first intermediate in the aqueous cleavage of the Si-C bond of SiF3-CH2NH2 (a cluster model of a low-k film, as made or after a plasma) by water, 3 further explicit waters, in pure water, associative path; at this point: adduct
functional: ωB97M-V/SMD//B3LYP-D4
Si-C Wiberg bond order (bond to the leaving group): 0.71
intrinsic atomic orbital charge on the central Si: 1.93 e
intrinsic atomic orbital charge on the leaving C: -0.60 e
Si-O Wiberg bond order (new bond): 0.70